First-principles data

According to DFT-r2SCAN, the (100) surface of NpOS [#129] (9.4 Å slab) (remark: doubtful: it includes the strain energy of another functional's geometry) has a surface energy of 0.7 J/m2.
According to PET-OMAD-S (machine-learned potential), the (0001) surface of Ti3Nb2Al2 [R-3m] (13.3 Å film) has a surface energy of 2.5 J/m2.
According to HSEsol, the (100) surface of intermetallic Rh2AgGa2 [#127] (10.6 Å slab) (remark: doubtful: it includes the strain energy of another functional's geometry) has a surface energy of 1.9 J/m2.
According to PBEsol+SOC, the (110) surface of GdCu2In [Fm-3m] (9.3 Å film) has a surface energy of 1.3 J/m2.
According to r2SCAN+rVV10, the (110) surface of intermetallic TiRhCoZn [#216] (6.2 Å slab) has a surface energy of 2.6 J/m2.
According to PET-MAD-S 1.6+D3(BJ) (machine-learned potential), the (11-20) surface of Mg2HgZnS4 (magnesium mercury zinc sulfide) [#156] (4.0 Å slab) has a surface energy of 0.4 J/m2.
According to DFT (LDA), the (101) surface of ScCuOS [#129] (9.9 Å slab) has a surface energy of 0.8 J/m2.
According to DFT-HSE06, the (10-10) surface of Hf2TiAl3 [P63/mmc] (4.6 Å film) (remark: doubtful: it includes the strain energy of another functional's geometry) has a surface energy of 1.8 J/m2.
At the DFT-PBEsol level, the (100) surface of V5Al3 [I4/mmm] (5.5 Å film) shows a surface energy of 2.2 J/m2.
According to DFT-HSE06, the (001) surface of Ca2LaSbO6 [#14] (16.5 Å slab) (remark: doubtful: the cells may differ in a second way, such as a distortion that only some of them made, so their differences needn't come from the stated change) has a surface energy of 1.3 J/m2.
According to r2SCAN+rVV10, the (110) surface of NbPd [P4/mmm] (9.8 Å film) (remark: doubtful: it includes the strain energy of another functional's geometry) has a surface energy of 2.6 J/m2.
At the DFT-PBEsol level, the (001) surface of BaNiSb (barium nickel antimonide) [#198] (10.2 Å slab) shows a surface energy of 0.7 J/m2.
According to DFT-PBEsol, the (110) surface of cadmium silicon diphosphide [#122] (14.0 Å slab) has a surface energy of 0.8 J/m2.
At the DFT (LDA) level, the (010) surface of LaY3S6 (lanthanum yttrium sulfide) [#11] (7.9 Å slab) (remark: doubtful: it includes the strain energy of another functional's geometry) shows a surface energy of 0.9 J/m2.
According to DFT-r2SCAN, the (001) surface of LaIr4B4 [P42/n] (7.9 Å film) has a surface energy of 2.1 J/m2.
At the DFT-HSE06 level, the (10-11) surface of intermetallic PtAg2 [#164] (11.4 Å slab) (remark: doubtful: it includes the strain energy of another functional's geometry) shows a surface energy of 1.2 J/m2.
At the DFT-r2SCAN level, the (010) surface of Hg2Zn3S4Se [#8] (7.9 Å slab) shows a surface energy of 0.4 J/m2.
According to SevenNet-l3i5 (machine-learned potential), the (100) surface of BaAgF5 (barium silver fluoride) [#2] (8.3 Å slab) has a surface energy of 0.3 J/m2.
At the DFT-HSE06 level, the (110) surface of intermetallic CoNi2Sn4 [#12] (7.6 Å slab) (remark: doubtful: it includes the strain energy of another functional's geometry) shows a surface energy of 1.3 J/m2.
According to DFT-HSE06, the (110) surface of intermetallic Hf3TaRh2 [#123] (4.6 Å slab) (remark: doubtful: it includes the strain energy of another functional's geometry) has a surface energy of 1.8 J/m2.
At the DFT-HSE06 level, the (110) surface of intermetallic TiRh8 [#139] (11.4 Å slab) (remark: doubtful: it includes the strain energy of another functional's geometry) shows a surface energy of 2.4 J/m2.
According to DFT-HSE06, the (100) surface of CrB-type scandium monosilicide [#63] (9.9 Å slab) (remark: doubtful: it includes the strain energy of another functional's geometry) has a surface energy of 2.0 J/m2.
According to r2SCAN+D3(BJ), the (11-20) surface of RuCuZn2 [R-3m] (13.4 Å film) (remark: doubtful: it includes the strain energy of another functional's geometry) has a surface energy of 2.2 J/m2.
At the r2SCAN+rVV10 level, the (10-10) surface of intermetallic FePt2 [#189] (6.4 Å slab) (remark: doubtful: it includes the strain energy of another functional's geometry) shows a surface energy of 2.2 J/m2.
According to HSE12s, the (110) surface of CsCl-type VTc (6.3 Å slab) (remark: doubtful: it includes the strain energy of another functional's geometry) has a surface energy of 3.6 J/m2.
According to DFT-r2SCAN, the (10-11) surface of intermetallic Ta6Nb [#148] (8.2 Å slab) has a surface energy of 2.8 J/m2.
According to PET-MAD-S 1.6 (machine-learned potential), the (100) surface of beta-zirconium monosilicide (11.2 Å slab) has a surface energy of 2.4 J/m2.
At the DFT-HSE06 level, the (010) surface of Cd4ZnSeTe4 [#8] (4.5 Å slab) shows a surface energy of 0.2 J/m2.
At the MS1 level, the (110) surface of BaSr2CrF8 (barium strontium chromium fluoride) [#2] (10.6 Å slab) (remark: doubtful: it includes the strain energy of another functional's geometry) shows a surface energy of 0.3 J/m2.
At the vdW-DF3-opt1 level, the (11-20) surface of YAgS2 [P3m1] (10.0 Å film) (remark: doubtful: it includes the strain energy of another functional's geometry) shows a surface energy of 0.8 J/m2.
According to DFT-PBEsol, the (010) surface of Mg2Y3Au3Zn [Amm2] (6.5 Å film) has a surface energy of 1.4 J/m2.
According to DFT-PBEsol, the (010) surface of TiAl2 [Pmmn] (7.5 Å film) has a surface energy of 1.7 J/m2.